First-principles data

- W2Se3S, nanosheet, +2% in-plane biaxial strain: hybrid DFT (HSE06) (remark: doubtful) conduction band minimum below the vacuum level 3.86 eV
- InNbN2Br2, nanosheet: hybrid DFT (HSE06) (remark: doubtful) conduction band minimum below the vacuum level 4.40 eV
- SnSb2S2Te2, nanosheet, +1% in-plane biaxial strain: HSE06@PBE (remark: doubtful) conduction band minimum below the vacuum level 4.82 eV
- WMoO6, nanosheet, -1% in-plane biaxial strain: DFT (PBEsol) (remark: doubtful) conduction band minimum below the vacuum level 7.81 eV
- MnBi2Te4, sheet: SCAN conduction band minimum below the vacuum level 4.05 eV
- WS2, nanosheet, uniaxial strain of +2% in the sheet plane, transverse to the shortest primitive vector: HSE06@PBE conduction band minimum below the vacuum level 3.55 eV
- Zr4S5Se3, nanosheet: DFT (PBEsol) conduction band minimum below the vacuum level 5.30 eV
- Sb2Te3, sheet: PBE+D3(BJ) conduction band minimum below the vacuum level 4.25 eV
- WMoSe4, nanosheet, -0.8% in-plane biaxial strain: DFT (PBE) conduction band minimum below the vacuum level 3.66 eV
- Zr2S3Se, nanosheet, +1.6% in-plane biaxial strain: hybrid DFT (HSE06) conduction band minimum below the vacuum level 5.50 eV
- SnSSe, nanosheet, +6% in-plane biaxial strain: PBE+D3 (remark: doubtful) conduction band minimum below the vacuum level 5.40 eV
- Bi2SeTe2, nanosheet: HSEsol (remark: doubtful) conduction band minimum below the vacuum level 4.49 eV
- PbSeO3, nanosheet: DFT (PBE) conduction band minimum below the vacuum level 5.19 eV
- Bi2In2SeTe5, nanosheet: PBE0@PBE (remark: doubtful) conduction band minimum below the vacuum level 4.10 eV
- ZrSSe, nanosheet: hybrid DFT (HSE06) (remark: doubtful) conduction band minimum below the vacuum level 4.88 eV
- HfS2, nanosheet, uniaxial ε = +4% along the shortest lattice translation: hybrid DFT (HSE06) conduction band minimum below the vacuum level 5.06 eV